Computed values

compound  space group  system  functional  remark  result
Hg$_{3}$STe$_{2}$  Imm2, orthorhombic  -  PBEsol  -  lowest zone-center optical phonon frequency (negative if imaginary) 20.04 1/cm
Be2STe  I-42d  +3.6% biaxial strain in the (001) plane, other dimensions held  r²SCAN  without LO-TO splitting  maximum zone-center phonon frequency (no LO-TO splitting) 543 1/cm